Calculated properties

MnBPO (Pmc21) by DFT-r2SCAN -> mean atomic volume 12.5 Å³/atom
Na4BaCu3F12 (Im-3) by r²SCAN+U -> magnetisation μ_0M 0.14 T
La2MgPd3P4 (P-4m2) by DFT-r2SCAN -> real permittivity ε′ at 633 nm 7.6, imaginary part of the dielectric function at 633 nm 13
HfNiAl4 (Cmcm) by DFT-r2SCAN -> N(E_F) including spin-orbit coupling 0.29 per eV per atom, cohesive energy E_c including the spin-orbit interaction 4.61 eV/atom